{"formula": "Y3Rh9Sn3Si2", "sg": "No. 189", "xc": "r2SCAN", "unscreened plasma frequency [eV]": 2.38, "√⟨v_F²⟩ [×10⁵ m/s]": 4.43, "product of resistivity and mean free path [×10⁻¹⁶ Ω m²]": 42.3, "lowest Drude plasma frequency [eV]": 1.34, "maximum plasma frequency [eV]": 3.66, "product of bulk resistivity and mean free path (ρ_0λ) along the optimal axis [×10⁻¹⁶ Ω m²]": 18.9}
{"formula": "rock-salt ThSb", "xc": "r2SCAN+rVV10", "unscreened plasma frequency [eV]": 4.93, "√⟨v_F²⟩ [×10⁵ m/s]": 6.23, "product of resistivity and mean free path [×10⁻¹⁶ Ω m²]": 13.6}
{"formula": "Zr3Mn2Al", "sg": "No. 123", "xc": "r2SCAN", "unscreened plasma frequency [eV]": 2.59, "√⟨v_F²⟩ [×10⁵ m/s]": 2.66, "product of resistivity and mean free path [×10⁻¹⁶ Ω m²]": 22.1, "lowest Drude plasma frequency [eV]": 2.06, "maximum plasma frequency [eV]": 2.82, "product of bulk resistivity and mean free path (ρ_0λ) along the optimal axis [×10⁻¹⁶ Ω m²]": 18.8}
{"formula": "ordered Mg0.5Zn0.5Ga3", "sg": "No. 123", "xc": "r2SCAN", "unscreened plasma frequency [eV]": 6.63, "√⟨v_F²⟩ [×10⁵ m/s]": 10.7, "product of resistivity and mean free path [×10⁻¹⁶ Ω m²]": 12.6, "lowest Drude plasma frequency [eV]": 5.69, "maximum plasma frequency [eV]": 7.06, "product of bulk resistivity and mean free path (ρ_0λ) along the optimal axis [×10⁻¹⁶ Ω m²]": 11.5}